Computed values

## ScAsO₃ (R3m)
SevenNet-0+D3(BJ) (machine-learned potential) results
bulk modulus B: 89 GPa

## Zn₂SiO₄ (Imma)
DFT (r2SCAN) results
minimum optical phonon frequency ω_min at the Γ point (imaginary modes negative): 100.7 1/cm